DFT results

HSE06 gives the (10-11) surface of Ba2SeH2 [P-3m1] (17.3 Å film) a surface formation energy of 0.66 J/m^2. vdW-DF-C09 gives Y4IrAg3(110) surface [P4/mmm] (12.4 Å thick film) (remark: doubtful: it includes the strain energy of another functional's geometry) a surface formation energy of 1.41 J/m^2. PET-OMat-S (machine-learned potential) gives ErAu4(110) surface [I4/m] (9.4 Å thick film) a surface formation energy of 0.92 J/m^2. HSE06 gives La6ZnIn5(010) surface [Cmmm] (16.4 Å thick film) (remark: doubtful: it includes the strain energy of another functional's geometry) a surface formation energy of 0.77 J/m^2.